Crystal	Space group	System	Method	Remark	Conduction-band effective mass [m_e]
Sc2Te3	R-3m	-	vdW-DF-cx	doubtful: the gap is so narrow that the bands may be inverted	0.36
ordered In<sub>0.25</sub>Ga<sub>0.75</sub>Se	Cm	-	r2SCAN+D3(BJ)	-	0.14
Hf<sub>2</sub>SnPbSi<sub>4</sub>O<sub>16</sub>	Imm2	-	DFT-PBEsol	-	0.34
YGaAlN<sub>3</sub>	P2<sub>1</sub>	-	DFT-PBEsol	-	0.63
YTaO<sub>4</sub>	P2<sub>1</sub>/c	-	DFT-PBE	-	0.66
Li₄SeSO₈	No. 2	-	DFT-PBEsol	-	1.11
BaSrScTaO<sub>6</sub>	F-43m	-	DFT-PBE	-	0.58
Mg<sub>4</sub>ZnCdO<sub>6</sub>	Cm	-	DFT-PBEsol	-	0.30
ordered HgIn<sub>0.5</sub>Ga<sub>1.5</sub>Se<sub>4</sub>	C2	-	DFT-r2SCAN	-	0.14
ordered SnS<sub>1.8</sub>Se<sub>0.2</sub>	Cm	2D sheet, 2 layers	DFT (LDA)	doubtful	0.36
PbBi<sub>2</sub>Te<sub>4</sub>	-	2D sheet	LAK	-	0.12
ordered SrHf<sub>0.5</sub>Zr<sub>0.5</sub>O<sub>3</sub>	I4/m	-	DFT-r2SCAN	-	0.68
InGa<sub>2</sub>P<sub>2</sub>As	Cm	-	vdW-DF	-	0.07
ordered Hf<sub>0.5</sub>Ti<sub>0.5</sub>S<sub>2</sub>	P2/m	2D sheet, 2 layers	DFT-r2SCAN	doubtful	0.47
LiBaH3	Pm-3m	-	DFT-PBEsol	-	0.37
ordered K<sub>0.5</sub>Na<sub>0.5</sub>Bi<sub>4</sub>O<sub>6</sub>I	Immm	-	RPBE	-	0.31
Ca2F3Cl	R3m	-	WC	-	0.55
post-perovskite NaMgF<sub>3</sub>	-	-	DFT-r2SCAN	-	0.54
Bi4Se4IBr3	Pm	-	MS2	doubtful: it relaxed to a cell whose proportions differ from the given one's by over 8%	0.43
BiSb3O4Br4	I4mm	-	DFT (LDA)	-	0.44
ZrSn<sub>2</sub>S<sub>6</sub>	C2/m	-	GLLB-SC	-	0.82
AlCl3	C2/m	sheet, 2 layers	r2SCAN+D3(BJ)	doubtful	1.13
Al<sub>6</sub>WO<sub>12</sub>	R-3	-	DFT-r2SCAN	doubtful	6.71
In<sub>3</sub>AlGa<sub>2</sub>N<sub>6</sub>	Cm	-	DFT-PBE	-	0.11
I-Cu<sub>2</sub>WS<sub>4</sub>	-	2D sheet, 1 layer	DFT (LDA)	-	1.21
Pb3Bi5SbTe12	-	sheet	DFT-PBE	-	0.10
ordered Mg<sub>0.25</sub>Cd<sub>0.75</sub>O	Cmc2<sub>1</sub>	-	DFT-PBEsol	-	0.12
CdI2-type SnSe<sub>2</sub>	-	2D sheet, 4 layers	DFT (LDA)	-	0.34
TaVNb<sub>2</sub>O<sub>10</sub>	P1	-	PBEsol+U	-	1.22
ordered PbS<sub>0.5</sub>Se<sub>0.25</sub>Te<sub>0.25</sub>	C2/m	-	DFT-PBE	doubtful	0.14
Y<sub>3</sub>InAlN<sub>5</sub>	Imm2	-	DFT-r2SCAN	-	0.36
Cs<sub>4</sub>GaB<sub>3</sub>Se<sub>12</sub>	P1	-	DFT-PBE	-	1.11